Simulation summary

compound & case & method & remark & activation energy of permeability per atom relative to diamond [eV] & diffusion energy barrier [eV] \\
\hline
an extra C atom in amorphous Ru70Ta30 & in one cell, at the highest saddle of the easiest endless path, with nearby atoms Ru 1.92, Ru 2.03, Ta 2.07, Ta 2.17 Å away, without zero-point energy & DFT (r2SCAN) & not checked against measurements; for H in metallic glasses such barriers are mostly above the measured ones; a learned potential made the glass & 1.20 & 1.47 \\